DFT results

According to r²SCAN+rVV10, Sn₄SeS₅ in C2/m has a Sn 5s partial density of states at the Fermi level per eV per Sn atom of 0.21, a Sn 5p partial density of states at the Fermi level per eV per Sn atom of 0.087, a Se 4p partial density of states at the Fermi level per eV per Se atom of 0.24 and a S 3p partial density of states at the Fermi level per eV per S atom of 0.23.

According to r²SCAN+rVV10, Rb₂H₂Se in C2/c has an occupation n_4p per Rb atom of 6.0, a normalized first moment of the occupied Rb 4p projected density of states about the VBM of -10.78 eV, an occupation n_1s per H atom of 1.0, a normalized first moment of the occupied H 1s projected density of states about the VBM of -7.28 eV, an occupation n_4p per Se atom of 5.4 and a normalized first moment of the occupied Se 4p projected density of states about the VBM of -0.28 eV.